Simulation summary

We ran DD-PBE0 on HSE06 geometries on Ir on Zr's site in monoclinic ZrO2 (P21/c) (charge -2, spin 1/2, about C1 symmetry, nucleus: Zr with 7 O at 2.05 to 2.22 Å, 3.58 Å from the atom with the most spin) (remark: not checked against measurements; this charge is never the stable one) and found that its e²qQ/h (⁹¹Zr) is -20.2 MHz.